Simulation summary

Within DFT-PBEsol, B1 SrS (uniaxial [001] strain of +3%) (remark: doubtful) is found to have an electron effective mass of 0.41 electron masses.